Calculated properties

With SevenNet-0 (machine-learned potential), we obtain for Hg2PbSeTe2 (P3m1, #156) a cell volume per atom of 37.7 Å^3/atom.
Calculations on Mg5Zr4 (I4/mmm) (-2% biaxial strain in the (110) plane) with MACE-MPA-0 (machine-learned potential) yield a cell volume per atom of 22.3 Å^3/atom.